Computed values

[EAM (force field)] TaAg8 [#139], at p = 4 GPa: cell volume per atom = 17 Å³/atom